DFT results

According to HSE06-D3(BJ)//r²SCAN+rVV10, the reaction H2(g) + Cl* → H* + HCl(g) (exchange with a surface group; the two bonds swap partners) at a surface Si atom on Cl-covered Si(111) (1.15 nm² cell) (remark: not checked against measurements; a higher saddle may lie on the way) has an activation energy from the adsorbed state of 2.28 eV, an energy of the transition state above the separated reactants of 2.24 eV and a reverse barrier from the adsorbed products of 1.72 eV.
According to RPBE//r²SCAN+rVV10, the reaction O-Mg(C5H5)* + H2O + H2O → O-Mg(OH)* + CpH + H2O (co-reactant's ligand exchange; following O-H* + MgCp2 → O-Mg(C5H5)* + CpH; the grafted Mg is bonded to one O and one OH of the surface) on hydroxylated (101) surface of α-cristobalite SiO2, 4.9 OH nm⁻², all single silanols (surface cell area 1.63 nm²) (remark: r2SCAN+rVV10 missed its lab check on barriers) has an activation energy from the adsorbed state of 1.03 eV, an energy of the transition state above the separated reactants of 0.02 eV, a reverse barrier from the adsorbed products of 0.77 eV and an overall barrier height, largest energy difference between any state and a later, higher one, counting desorption of 1.03 eV.